Relaxed structures from a DFT study of interstitial O near the interface of monoclinic HfO2(001) on amorphous SiO2

They can include metastable forms and reference structures, such as a clean host or a free molecule. Learned potentials proposed many of the starting structures, and made any amorphous part.

A periodic cell (Hf50O179Si39, charge +2), relaxed in r2SCAN:
268
Lattice="11.4649 0 0 0.1224 11.5557 0 0 0 26.6217" pbc="T T T"
O 0.539 4.078 0.049
O 10.504 1.823 0.09
O 2.906 8.644 0.148
O 7.945 8.83 0.111
O 3.474 11.322 0.096
O 1.192 6.734 0.216
O 6.154 4.144 0.277
O 2.796 2.289 0.522
O 9.651 5.283 0.532
O 0.595 9.31 0.543
O 7.457 0.257 0.617
Hf 5.669 11.393 0.699
O 5.446 6.961 0.795
Hf 3.525 6.769 1.02
Hf 9.999 9.001 0.986
Hf 0.788 2.227 1.214
Hf 7.766 4.485 1.229
Hf 9.15 0.776 1.397
Hf 4.721 3.178 1.394
Hf 0.134 5.566 1.586
Hf 2.422 10.107 1.579
Hf 6.83 7.972 1.672
O 1.201 0.311 1.78
O 8.303 2.672 1.78
O 3.609 4.871 1.756
O 5.857 9.709 1.881
O 10.643 7.342 2.005
O 5.483 1.431 2.358
O 10.141 10.678 2.401
O 0.921 3.763 2.543
O 7.759 6.151 2.457
O 3.304 8.344 2.599
O 10.811 1.741 2.725
O 8.616 8.658 2.716
O 6.301 4.011 2.806
O 1.706 6.269 2.805
O 3.883 10.96 2.78
O 3.565 2.844 3.243
O 10.339 5.108 3.232
O 8.152 0.552 3.277
O 1.266 9.736 3.295
O 5.913 7.576 3.502
Hf 7.146 2.281 3.68
Hf 2.625 4.605 3.703
Hf 9.5 6.962 3.711
Hf 0.338 11.554 3.657
Hf 4.852 9.337 3.758
Hf 3.981 1.042 4.038
Hf 10.864 3.341 4.149
Hf 1.783 7.921 4.142
Hf 8.675 10.294 4.094
Hf 6.327 5.674 4.167
O 1.944 0.784 4.404
O 8.857 3.034 4.488
O 4.327 5.394 4.464
O 6.664 10.03 4.453
O 11.236 7.552 4.561
O 5.875 1.307 5.035
O 10.557 10.54 5.048
O 1.315 3.624 5.099
O 8.229 5.919 5.113
O 3.662 8.239 5.173
O 11.151 1.459 5.324
O 6.603 3.774 5.374
O 2.067 6.066 5.41
O 8.952 8.379 5.365
O 4.38 10.715 5.354
O 3.601 2.027 5.914
O 1.374 8.949 5.943
O 8.287 11.291 5.925
O 10.502 4.368 5.957
O 5.964 6.574 6.055
Hf 1.596 1.729 6.279
Hf 8.483 4.049 6.337
Hf 10.852 8.614 6.337
Hf 6.29 10.952 6.296
Hf 3.936 6.35 6.371
Hf 9.91 0.412 6.702
Hf 5.328 2.74 6.709
Hf 3.121 9.646 6.748
Hf 0.776 5.053 6.777
Hf 7.705 7.338 6.78
O 2.132 11.429 7.03
O 8.971 2.229 7.124
O 4.362 4.519 7.126
O 6.715 9.112 7.097
O 11.313 6.843 7.225
O 10.886 10.27 7.646
O 6.218 1.037 7.66
O 1.655 3.346 7.707
O 8.578 5.643 7.766
O 4.008 7.941 7.777
O 0.101 1.289 7.932
O 4.786 10.509 7.938
O 7.015 3.618 7.985
O 2.446 5.911 8.037
O 9.353 8.19 8.022
O 8.832 0.077 8.519
O 4.291 2.424 8.541
O 2.022 9.296 8.535
O 11.153 4.7 8.621
O 6.673 7.03 8.685
Hf 7.91 1.866 8.895
Hf 5.674 8.798 8.942
Hf 1.085 11.11 8.862
Hf 3.325 4.194 8.958
Hf 10.229 6.504 9.047
Hf 4.713 0.589 9.278
Hf 9.382 9.826 9.342
Hf 0.157 2.885 9.355
Hf 7.094 5.195 9.422
Hf 2.503 7.531 9.437
O 2.71 0.258 9.643
O 7.396 9.541 9.721
O 9.637 2.428 9.868
O 5.086 4.888 9.851
O 0.525 7.105 9.908
O 11.265 10.11 10.205
O 6.598 0.828 10.261
O 2.025 3.157 10.291
O 8.957 5.39 10.409
O 4.421 7.731 10.404
O 0.452 0.982 10.511
O 7.332 3.287 10.527
O 5.147 10.222 10.521
O 2.821 5.588 10.632
O 9.677 7.918 10.711
O 4.324 1.613 11.068
O 2.109 8.818 11.136
O 8.971 10.957 11.133
O 11.259 3.845 11.265
Hf 2.32 1.215 11.49
O 6.703 6.101 11.497
Hf 9.213 3.614 11.582
Hf 4.704 5.901 11.63
Hf 7.059 10.472 11.599
Hf 0.096 8.254 11.677
Hf 10.618 0.012 11.811
Hf 6.135 2.195 11.796
Hf 3.885 9.441 11.909
Hf 1.568 4.566 12.004
Hf 8.408 6.993 12.303
O 7.523 8.741 12.334
O 3.054 11.131 12.313
O 5.003 3.853 12.49
O 1.462 6.909 12.552
O 10.995 9.846 12.681
O 9.641 1.661 12.811
O 2.54 2.884 12.831
O 7.213 0.669 12.892
O 7.614 3.081 13.043
O 4.013 7.701 13.028
O 0.764 0.696 13.059
O 9.367 4.952 13.058
O 5.46 10.5 13.109
O 10.469 7.105 13.171
O 3.263 5.39 13.267
Si 3.991 3.095 13.546
O 4.777 1.593 13.607
O 0.505 4.859 13.64
Si 2.71 6.883 13.598
Si 8.244 1.716 13.665
Si 10.583 5.611 13.919
O 1.608 9.854 14.211
Si 5.026 0.052 14.262
O 7.988 6.88 14.285
Si 0.885 11.341 14.378
O 10.76 11.118 14.798
O 3.854 3.518 15.052
O 2.244 7.424 15.056
O 3.894 11.054 15.08
O 8.17 1.699 15.289
O 8.885 9.115 15.263
O 6.112 0.266 15.425
O 10.37 5.376 15.505
Si 1.571 8.834 15.492
Si 10.267 9.814 15.623
O 1.48 0.429 15.689
Si 8.168 7.674 15.66
O 11.449 8.735 15.823
Si 6.853 1.427 16.263
Si 2.866 11.147 16.31
O 5.951 2.78 16.446
O 6.751 7.927 16.36
Si 4.549 3.622 16.496
O 2.371 9.625 16.666
O 4.678 5.209 16.766
O 9.036 6.992 16.868
Si 10.231 5.909 17.024
O 9.981 10.652 17.061
O 3.466 3.004 17.514
O 0.149 6.62 17.469
O 3.378 0.351 17.568
O 4.589 7.778 17.641
O 7.169 0.841 17.739
Si 6.109 8.355 17.77
Si 4.173 6.229 17.93
O 6.393 9.934 17.878
O 10.272 9.747 18.095
O 9.963 4.785 18.198
O 2.594 6.174 18.174
Si 3.024 1.723 18.377
O 1.444 1.693 18.682
Si 1.129 6.483 18.742
Si 6.97 11.156 18.759
O 4.963 5.711 19.24
O 6.683 7.705 19.155
O 10.683 0.41 19.482
Si 9.96 10.614 19.513
O 1.072 7.862 19.57
O 8.368 10.824 19.55
O 3.899 1.792 19.714
Si 10.678 4.454 19.654
O 0.613 5.27 19.675
O 5.812 11.411 19.846
Si 0.342 1.523 19.858
O 10.987 2.898 19.928
Si 6.14 6.462 20.045
O 7.37 5.471 20.319
O 10.615 9.541 20.511
O 1.758 10.182 20.511
Si 4.747 0.845 20.702
Si 0.686 8.963 20.654
O 9.787 4.909 20.925
O 1.122 1.071 21.225
O 5.815 1.745 21.498
O 5.469 6.856 21.481
O 3.618 0.07 21.6
Si 8.318 5.035 21.552
Si 2.14 11.312 21.63
O 5.208 4.225 21.98
O 7.743 3.61 22.134
O 0.743 8.396 22.163
Si 6.237 3.03 22.36
Si 5.03 5.731 22.563
O 8.292 6.199 22.705
O 3.545 5.869 23.128
O 1.667 10.682 23.072
Si 0.798 9.338 23.473
O 6.063 2.505 23.894
O 5.993 5.835 23.863
Si 7.388 6.601 24.003
O 10.787 9.745 23.978
O 10.171 0.66 24.315
O 7.107 8.165 24.264
O 11.261 2.966 24.405
O 1.705 4.701 24.363
O 8.294 10.402 24.495
O 3.552 1.439 24.597
Si 3.215 5.191 24.568
O 1.415 8.443 24.654
O 10.697 5.48 24.754
Si 9.826 10.736 24.797
Si 4.822 2.451 24.901
O 4.133 3.905 24.95
Si 0.331 4.348 25.057
Si 11.113 1.591 25.193
O 8.133 6.022 25.333
Si 7.284 9.41 25.294
O 1.146 1.058 25.678
O 5.96 10.209 25.724
O 3.428 6.223 25.751
Si 9.684 6.199 25.78
Si 2.777 1.089 25.98
O 10.149 7.706 26.015
Si 1.412 8.228 26.235
O 5.239 1.841 26.372
O 9.971 10.752 26.426

A periodic cell (Hf50O179Si39, charge -2), relaxed in r2SCAN:
268
Lattice="11.4649 0 0 0.1224 11.5557 0 0 0 26.6217" pbc="T T T"
O 10.504 1.846 0.145
O 0.533 4.096 0.095
O 2.89 8.653 0.145
O 7.941 8.828 0.139
O 3.465 11.335 0.11
O 1.169 6.746 0.23
O 6.201 4.174 0.327
O 2.796 2.313 0.538
O 9.649 5.324 0.544
O 0.597 9.333 0.563
O 7.468 0.245 0.698
O 5.451 7.009 0.844
Hf 5.687 11.414 0.758
Hf 3.535 6.79 1.045
Hf 10.003 9.035 1.024
Hf 0.797 2.258 1.267
Hf 7.79 4.503 1.294
Hf 4.774 3.205 1.423
Hf 9.142 0.805 1.466
Hf 0.155 5.607 1.632
Hf 2.438 10.126 1.6
Hf 6.84 7.988 1.734
O 1.214 0.338 1.795
O 8.34 2.701 1.844
O 3.641 4.888 1.767
O 5.881 9.73 1.918
O 10.641 7.368 2.021
O 5.516 1.462 2.393
O 10.159 10.707 2.431
O 7.787 6.177 2.511
O 0.951 3.798 2.575
O 3.331 8.387 2.613
O 10.843 1.781 2.77
O 1.749 6.308 2.808
O 8.637 8.694 2.754
O 3.912 11.002 2.786
O 6.325 4.038 2.854
O 3.604 2.881 3.268
O 10.392 5.158 3.295
O 1.292 9.775 3.309
O 8.21 0.605 3.372
O 5.953 7.617 3.567
Hf 0.245 0.038 3.694
Hf 2.67 4.641 3.733
Hf 7.194 2.34 3.763
Hf 9.524 7.002 3.767
Hf 4.88 9.383 3.803
Hf 4.024 1.08 4.085
Hf 10.902 3.378 4.219
Hf 6.374 5.697 4.24
Hf 1.822 7.965 4.178
Hf 8.689 10.316 4.157
O 1.98 0.827 4.412
O 8.9 3.129 4.518
O 4.366 5.441 4.48
O 6.68 10.098 4.471
O 11.271 7.607 4.564
O 5.929 1.339 5.087
O 1.367 3.68 5.115
O 10.591 10.583 5.068
O 8.284 5.954 5.167
O 3.7 8.288 5.198
O 11.187 1.493 5.336
O 6.649 3.809 5.415
O 2.113 6.131 5.415
O 8.987 8.416 5.392
O 4.405 10.769 5.374
O 3.648 2.057 5.939
O 1.408 9.004 5.944
O 8.327 11.197 6.029
O 10.565 4.331 6.085
O 6.008 6.584 6.105
Hf 1.637 1.774 6.308
Hf 3.976 6.394 6.42
Hf 10.886 8.681 6.368
Hf 6.31 10.995 6.373
Hf 8.53 4.044 6.459
Hf 9.938 0.443 6.745
Hf 5.391 2.765 6.795
Hf 0.84 5.15 6.825
Hf 7.747 7.373 6.843
Hf 3.147 9.7 6.799
O 8.83 2.126 7.016
O 4.379 4.543 7.125
O 6.705 9.124 7.093
O 2.167 11.489 7.053
O 11.336 6.917 7.215
O 6.257 1.054 7.735
O 1.684 3.389 7.709
O 10.947 10.294 7.668
O 8.633 5.69 7.81
O 4.051 7.998 7.796
O 0.116 1.351 7.903
O 7.02 3.664 8.009
O 2.514 5.987 8.031
O 4.809 10.557 7.967
O 9.388 8.234 8.061
O 2.057 9.358 8.541
O 4.311 2.465 8.581
O 9.021 0.155 8.653
O 11.477 4.959 8.738
O 6.712 7.082 8.716
Hf 1.094 11.174 8.91
Hf 3.343 4.248 8.993
Hf 5.697 8.844 8.983
Hf 8.084 1.911 9.054
Hf 10.301 6.591 9.121
O 9.607 3.264 9.2
Hf 0.164 2.991 9.3
Hf 4.758 0.641 9.365
Hf 7.13 5.229 9.444
Hf 9.446 9.83 9.445
Hf 2.529 7.616 9.507
O 2.729 0.278 9.697
O 7.421 9.634 9.678
O 5.094 4.966 9.836
O 0.559 7.284 9.964
O 6.647 0.842 10.324
O 2.076 3.226 10.309
O 11.334 10.192 10.259
O 0.437 1.138 10.438
O 4.472 7.757 10.431
O 8.97 5.576 10.46
O 5.16 10.249 10.547
O 7.269 3.412 10.561
O 2.826 5.653 10.627
O 9.761 8.014 10.782
O 9.178 1.704 10.966
O 4.381 1.635 11.134
O 2.175 8.907 11.149
O 11.264 3.801 11.253
O 9.036 10.682 11.295
Hf 2.296 1.204 11.54
Hf 9.225 3.692 11.472
O 6.718 6.076 11.535
Hf 4.735 5.932 11.637
Hf 7.095 10.453 11.64
Hf 10.473 0.33 11.778
Hf 0.182 8.419 11.795
Hf 6.245 2.187 11.862
Hf 1.586 4.582 12.002
Hf 3.919 9.481 11.976
Hf 8.437 7.008 12.329
O 7.4 8.656 12.282
O 3.143 11.183 12.39
O 5.08 3.827 12.559
O 1.477 6.922 12.56
O 2.563 2.883 12.835
O 11.15 10.097 12.815
O 0.755 0.608 12.932
O 7.223 0.637 12.994
O 7.827 2.989 13.049
O 9.391 4.988 13.038
O 4.039 7.678 13.038
O 5.536 10.459 13.136
O 3.284 5.364 13.219
O 10.496 7.158 13.215
O 9.787 1.247 13.477
Si 4.018 3.054 13.545
O 0.492 4.821 13.618
Si 2.728 6.852 13.579
O 4.785 1.556 13.684
Si 8.294 1.624 13.823
Si 10.609 5.63 13.908
O 1.605 9.492 14.093
Si 0.647 10.947 14.077
O 7.997 6.872 14.32
Si 5.148 11.544 14.272
O 3.835 3.517 15.047
O 3.943 10.82 15.033
O 2.334 7.223 15.113
O 10.81 10.794 15.129
O 1.447 0.197 15.287
O 8.014 1.776 15.43
O 6.045 0.206 15.504
O 10.441 5.412 15.521
Si 1.57 8.616 15.471
O 8.913 8.966 15.64
Si 8.109 7.552 15.751
O 11.49 8.392 15.879
Si 10.356 9.567 16.029
Si 2.745 11.029 16.078
Si 6.737 1.379 16.349
O 6.643 7.819 16.379
Si 4.43 3.563 16.526
O 5.791 2.685 16.608
O 2.308 9.53 16.596
O 4.639 5.132 16.84
O 8.815 6.686 16.969
Si 10.139 5.773 17.059
O 3.18 0.324 17.336
O 3.277 2.985 17.499
O 4.437 7.706 17.636
O 10.286 10.035 17.574
O 11.38 6.587 17.717
Si 5.955 8.296 17.739
O 7.089 0.763 17.811
Si 4.039 6.158 17.936
O 6.181 9.883 17.86
O 9.952 4.535 18.148
O 2.452 6.006 18.082
Si 2.9 1.614 18.252
O 1.348 1.617 18.679
Si 6.941 11.008 18.74
Si 1.056 6.318 18.812
O 6.528 7.681 19.148
Si 9.993 10.43 19.087
O 4.77 5.719 19.317
O 8.386 10.54 19.329
O 10.616 0.263 19.44
O 3.884 1.554 19.523
Si 10.609 4.279 19.635
O 0.572 5.051 19.701
O 1.238 7.616 19.742
Si 0.246 1.373 19.834
O 10.868 2.734 19.998
O 5.907 11.287 19.961
Si 6.006 6.449 20.05
O 10.651 9.302 20.06
O 7.241 5.447 20.288
O 1.741 10.058 20.488
Si 4.721 0.744 20.627
Si 0.653 8.845 20.579
O 9.676 4.835 20.843
O 1.06 0.941 21.192
O 5.668 1.784 21.414
Si 8.223 5.007 21.494
O 5.413 6.867 21.513
O 3.705 11.553 21.544
Si 2.11 11.208 21.586
O 5.136 4.243 22.016
O 7.649 3.585 22.088
O 0.528 8.426 22.142
Si 6.141 3.011 22.329
Si 4.996 5.749 22.61
O 8.241 6.186 22.637
O 1.67 10.605 23.046
O 3.521 5.894 23.19
Si 0.724 9.323 23.469
O 6.01 2.438 23.848
O 5.998 5.859 23.876
Si 7.402 6.621 23.98
O 10.751 9.804 23.997
O 7.128 8.185 24.265
O 10.134 0.705 24.366
O 1.736 4.644 24.417
O 11.228 2.996 24.46
O 8.269 10.433 24.543
O 3.52 1.452 24.616
Si 3.23 5.189 24.634
O 1.348 8.428 24.653
O 10.75 5.528 24.785
Si 9.799 10.775 24.85
Si 4.812 2.432 24.919
O 4.184 3.911 24.954
Si 0.343 4.364 25.109
Si 11.095 1.617 25.249
O 8.188 6.037 25.269
Si 7.27 9.418 25.338
O 1.133 1.072 25.689
O 3.453 6.222 25.792
Si 9.709 6.241 25.796
O 5.944 10.207 25.765
Si 2.764 1.105 26.013
O 10.152 7.753 26.025
Si 1.389 8.237 26.252
O 5.247 1.841 26.382
O 9.978 10.777 26.46

A periodic cell (Hf50O179Si39, charge +2, net moment 2 μB), relaxed in r2SCAN:
268
Lattice="11.4649 0 0 0.1224 11.5557 0 0 0 26.6217" pbc="T T T"
O 10.502 1.826 0.114
O 0.528 4.062 0.057
O 2.917 8.612 0.1
O 7.964 8.818 0.087
O 3.462 11.311 0.07
O 1.186 6.717 0.224
O 6.209 4.126 0.282
O 2.819 2.288 0.495
O 9.666 5.313 0.497
O 0.627 9.306 0.513
O 7.488 0.262 0.593
Hf 5.722 11.398 0.617
O 5.489 6.994 0.768
Hf 3.577 6.763 0.982
Hf 10.031 9.009 0.959
Hf 0.81 2.23 1.205
Hf 7.806 4.491 1.225
Hf 4.763 3.17 1.322
Hf 9.155 0.775 1.386
Hf 2.448 10.096 1.529
Hf 0.156 5.571 1.565
Hf 6.86 7.995 1.649
O 1.228 0.31 1.77
O 8.364 2.695 1.823
O 3.671 4.874 1.765
O 5.893 9.739 1.874
O 10.674 7.352 2.006
O 5.517 1.459 2.329
O 7.793 6.176 2.449
O 10.175 10.695 2.408
O 0.957 3.775 2.538
O 3.337 8.368 2.575
O 10.864 1.75 2.75
O 8.654 8.679 2.718
O 6.349 4.034 2.812
O 1.736 6.275 2.8
O 3.891 10.975 2.772
O 3.586 2.845 3.214
O 10.348 5.105 3.22
O 8.165 0.554 3.264
O 1.286 9.737 3.266
O 5.94 7.598 3.489
Hf 0.269 0.004 3.638
Hf 7.199 2.306 3.655
Hf 2.683 4.614 3.664
Hf 9.543 6.978 3.691
Hf 4.893 9.366 3.72
Hf 4.029 1.061 3.994
Hf 10.917 3.358 4.137
Hf 6.373 5.704 4.135
Hf 1.822 7.936 4.1
Hf 8.733 10.316 4.075
O 1.991 0.801 4.405
O 8.916 2.999 4.548
O 4.373 5.415 4.459
O 6.719 10.041 4.462
O 11.278 7.553 4.572
O 5.917 1.333 5.026
O 10.605 10.559 5.05
O 1.361 3.644 5.096
O 8.269 5.94 5.103
O 3.699 8.262 5.147
O 4.433 10.736 5.34
O 11.211 1.482 5.364
O 6.662 3.805 5.373
O 2.111 6.093 5.402
O 9.008 8.409 5.379
O 3.657 2.061 5.901
O 10.556 4.44 5.936
O 1.425 8.989 5.909
O 8.35 11.372 5.914
O 6.011 6.631 6.035
Hf 1.663 1.751 6.259
Hf 8.55 4.081 6.318
Hf 3.984 6.401 6.329
Hf 10.919 8.651 6.319
Hf 6.354 10.992 6.258
Hf 9.975 0.431 6.71
Hf 5.382 2.782 6.673
Hf 0.833 5.085 6.744
Hf 3.164 9.678 6.706
Hf 7.747 7.38 6.75
O 2.175 11.456 7.029
O 4.421 4.564 7.097
O 6.809 9.18 7.116
O 9.152 2.321 7.258
O 11.412 6.896 7.269
O 10.946 10.302 7.634
O 6.326 1.097 7.663
O 1.705 3.386 7.702
O 8.637 5.701 7.739
O 4.057 7.997 7.752
O 4.862 10.569 7.918
O 0.168 1.301 8.012
O 7.091 3.657 7.965
O 2.499 5.965 8.023
O 9.413 8.206 8.064
O 8.867 0.093 8.531
O 4.375 2.481 8.533
O 2.061 9.323 8.505
O 11.184 4.719 8.617
O 6.713 7.09 8.652
Hf 7.982 1.903 8.896
Hf 3.421 4.275 8.918
Hf 5.718 8.856 8.922
Hf 1.177 11.121 8.876
Hf 10.335 6.565 9.048
Hf 4.849 0.643 9.229
Hf 0.276 2.924 9.337
Hf 7.194 5.265 9.34
Hf 2.57 7.578 9.425
Hf 9.393 9.83 9.351
O 2.833 0.32 9.601
O 5.193 4.994 9.79
O 7.402 9.541 9.802
O 0.574 7.17 10.023
O 9.707 2.155 10.223
O 2.104 3.254 10.246
O 11.237 10.288 10.182
O 6.707 0.891 10.275
O 9.056 5.444 10.319
O 4.462 7.816 10.368
O 7.446 3.403 10.491
O 5.14 10.308 10.545
O 0.644 1.131 10.623
O 2.92 5.652 10.579
O 9.781 8.045 10.853
O 4.493 1.662 11.036
O 2.123 8.925 11.087
O 8.947 10.935 11.143
O 11.309 3.925 11.208
Hf 2.558 1.333 11.387
Hf 10.415 0.41 11.492
Hf 9.287 3.846 11.542
Hf 4.843 6.019 11.533
O 6.843 6.256 11.506
Hf 7.023 10.523 11.653
Hf 6.292 2.284 11.806
Hf 0.237 8.339 11.755
Hf 3.812 9.611 11.923
Hf 1.614 4.658 11.96
O 5.201 4.006 12.39
O 2.758 11.224 12.359
O 1.571 6.839 12.498
Hf 8.442 7.185 12.501
O 7.511 8.894 12.537
O 11.331 10.475 12.629
O 2.672 2.986 12.762
O 7.275 0.69 12.916
O 7.931 3.021 12.98
O 4.019 7.801 12.969
O 9.443 5.128 13.058
O 5.292 10.722 13.111
O 9.855 1.355 13.189
O 3.44 5.373 13.176
O 10.59 7.249 13.285
O 5.002 1.896 13.537
Si 4.104 3.399 13.482
Si 2.824 6.843 13.538
O 0.531 4.844 13.598
Si 8.357 1.637 13.754
Si 10.691 5.701 13.967
O 1.211 9.059 14.006
Si 4.948 0.355 14.205
Si 0.243 10.402 14.181
O 8.053 6.942 14.434
O 3.486 0.363 14.841
O 3.954 3.678 15.024
O 10.37 10.083 15.001
O 1.101 11.489 14.994
O 2.457 7.112 15.091
O 8.078 1.701 15.344
O 5.969 0.287 15.435
Si 1.75 8.509 15.484
O 10.541 5.479 15.56
Si 2.516 11.262 15.793
O 11.038 2.428 15.852
O 0.724 2.783 15.889
Si 8.071 7.193 16.022
O 2.774 9.658 15.958
Si 6.763 1.4 16.309
O 9.163 8.326 16.432
O 0.43 8.48 16.386
Si 10.441 9.256 16.407
O 5.881 2.751 16.536
Si 4.478 3.588 16.545
O 6.618 7.662 16.498
O 4.603 5.131 16.98
O 8.511 5.933 16.968
Si 10.06 5.49 17.13
O 2.438 0.365 17.228
O 3.319 2.869 17.397
O 4.33 7.744 17.59
O 10.462 10.297 17.609
O 7.099 0.74 17.734
Si 5.864 8.299 17.768
O 6.198 9.879 17.768
O 2.281 6.073 17.945
O 11.075 6.534 17.858
Si 3.892 6.21 17.968
O 10.13 4.194 18.133
Si 2.737 1.609 18.217
Si 6.97 10.983 18.688
Si 0.923 6.333 18.802
O 1.321 1.918 18.9
O 6.364 7.759 19.216
O 8.434 10.561 19.246
Si 10.051 10.556 19.153
O 3.871 1.206 19.265
O 4.524 5.873 19.416
O 10.641 0.379 19.569
O 1.177 7.667 19.649
Si 10.637 4.229 19.716
O 0.569 5.064 19.742
O 5.988 11.229 19.945
Si 0.271 1.463 20.051
Si 5.85 6.509 20.1
O 10.661 9.373 20.07
O 7.073 5.472 20.227
O 10.88 2.784 20.369
Si 4.725 0.665 20.518
O 1.765 10.063 20.485
Si 0.657 8.869 20.566
O 9.556 4.937 20.682
O 5.561 1.869 21.179
O 1.13 0.919 21.322
Si 8.118 5.017 21.381
O 3.766 11.517 21.522
O 5.365 6.915 21.594
Si 2.179 11.163 21.62
O 7.59 3.565 21.942
O 5.088 4.269 21.99
O 0.544 8.397 22.109
Si 6.079 3.003 22.187
Si 4.96 5.75 22.639
O 8.169 6.146 22.57
O 1.766 10.517 23.067
O 3.48 5.878 23.205
Si 0.775 9.262 23.45
O 5.954 2.342 23.678
O 5.967 5.822 23.906
Si 7.381 6.572 23.934
O 10.82 9.769 24.006
O 7.138 8.142 24.217
O 10.145 0.669 24.326
O 11.165 2.983 24.424
O 1.749 4.517 24.391
O 3.497 1.398 24.548
O 8.309 10.386 24.489
Si 3.222 5.104 24.606
O 1.372 8.323 24.615
O 10.794 5.533 24.744
Si 4.809 2.362 24.801
Si 9.833 10.738 24.807
O 4.209 3.848 24.916
Si 0.336 4.326 25.06
Si 11.081 1.601 25.203
O 8.206 6.004 25.217
Si 7.3 9.376 25.259
O 1.126 1.089 25.683
Si 9.723 6.22 25.734
O 5.968 10.165 25.691
O 3.436 6.109 25.796
Si 2.766 1.081 25.956
O 10.168 7.728 26.002
Si 1.413 8.19 26.209
O 5.258 1.788 26.279
O 9.991 10.759 26.433
